AM05 predicts that substitutional Al on the Ni site (AlNi) in wolframite nickel tungsten oxide (1 in 4) (remark: not the ground state) has a total magnetization of the cell of 5 μB and a maximum spin magnetic moment on a single atom of 1.351 μB.

AM05 predicts that substitutional La on the Ba site (LaBa) (14-fold site) in Ba5Au2Bi [Fmmm] (1 in 20) (remark: doubtful) has a total magnetization of the cell of 0.011 μB and a maximum spin magnetic moment on a single atom of 0.001 μB.

DFT-LDA gives neutral Cu in an interstitial position (Cu_i) in MnCr2GeS6 [R3] (30-atom cell) (remark: doubtful: the moment doesn't fit the electron count, so bands are partly filled on this k-mesh) a total magnetization of the cell of 28.74 μB and a maximum spin magnetic moment on a single atom of 3.901 μB.

r2SCAN+D3(BJ)-ATM gives substitutional Pd on the Ge site (PdGe) in BGO (bismuth orthogermanate) (1 in 6) a total magnetization of the cell of 2 μB and a maximum spin magnetic moment on a single atom of 0.727 μB.